- C vacancy with added 2 H near the interface of nitrided SiO2 on the polar faces of 4H-SiC, 3.8 Å from interface 1 into the 4H-SiC, Si-face (0001) 4H-SiC in contact with nitrided SiO2: HISS (remark: one site in one model; shallow levels aren't counted) equilibrium defect charge at EF − EV = 0, referenced to the 4H-SiC valence band 2 e, most stable charge state when EF lies at the CBM of 4H-SiC -2 e